Simulation summary

With ωB97M-V/SMD//B3LYP-D4, we obtain for cleavage of the Sn–O bond between Sn(OH)$_3$ and OZn(OH)(H$_2$O)$_2$ by HF$_2$⁻ in aqueous solution (cluster model, In/Ga/Zn/Sn oxide such as IGZO or ITO) (explicit solvation by 3 further H2O, 1 mol dm⁻³ etchant, mechanism in which the metal first coordinates the new ligand) (remark: this method missed its lab check; includes the metal's uptake of water; the metal may hold too few waters; forms with a further bridge, which can be much lower, were left out) a Gibbs energy of the reactant complex relative to the separated reactants (25 °C) of -101.1 kJ/mol and a Gibbs energy of the first transition state relative to the separated reactants (Sn-F forms, 25 °C) of -70.6 kJ/mol.
With ωB97M-V/SMD//B3LYP-D4, we obtain for the aqueous reaction Ti(OSiH$_3$)$_2$(OH)-OSiH$_3$ + HF (Ti–O cleavage, Ti silicate cluster model) (explicit solvation by 3 further H2O, 1 mol dm⁻³ etchant, mechanism in which the metal first coordinates the new ligand) (remark: this method missed its lab check; includes the metal's uptake of water; the metal may hold too few waters; forms with a further bridge, which can be much lower, were left out) a Gibbs energy of the reactant complex relative to the separated reactants (25 °C) of 4.4 kJ/mol, a Gibbs energy of the first transition state relative to the separated reactants (Ti-F forms and H transfer, 25 °C) of 31.8 kJ/mol, a Gibbs energy of the first intermediate relative to the separated reactants (with the bond whole and a new group other than water on the metal, 25 °C) of -33.3 kJ/mol, a Gibbs energy of the second transition state relative to the separated reactants (H transfer, 25 °C) of 15.0 kJ/mol, a Gibbs energy of the second intermediate relative to the separated reactants (with the bond whole and a new group other than water on the metal, 25 °C) of -8.2 kJ/mol and a Gibbs energy of the third transition state relative to the separated reactants (Ti-O breaks, 25 °C) of 18.5 kJ/mol.